We ran r²SCAN+rVV10 on triclinic C10H10Cl2N2 in P-1 and found that its dNN(C–H) is 1.08 Å, its dNN(C–N) is 1.31 Å, its distance between nearest carbon atoms is 1.39 Å and its dNN(C–Cl) is 1.73 Å.
We ran r²SCAN+rVV10 on tetragonal CsAgCdTe2 in I-4m2 and found that its elastic constant C11 is 53.2 GPa, its elastic constant C12 is 11.6 GPa, its elastic constant C13 is 16.6 GPa, its elastic constant C33 is 35.3 GPa, its elastic constant C44 is 6.6 GPa and its elastic constant C66 is 7.5 GPa.
We ran DFT-r2SCAN on tetragonal BaFeNiAs2 in I-4m2 and found that its principal component of the electric field gradient at the nickel site is -0.85 ×10²¹ V/m², its asymmetry parameter η of the Ni EFG tensor is 0.09, its magnitude of the Ni quadrupole coupling constant is 3.31 MHz, its frequency of the uppermost Ni NQR line is 1.66 MHz, its principal component of the electric field gradient at the arsenic site is -3.20 ×10²¹ V/m² and its asymmetry parameter η of the As EFG tensor is 0.20.
We ran r²SCAN+rVV10 on rhombohedral SrLaAsTe in R3m and found that its centroid of the occupied As 4p PDOS (E_VBM = 0) is -0.91 eV, its tellurium 5s occupation number per atom is 1.7, its centroid of the occupied Te 5s PDOS (E_VBM = 0) is -10.31 eV, its tellurium 5p occupation number per atom is 5.0 and its centroid of the occupied Te 5p PDOS (E_VBM = 0) is -1.96 eV.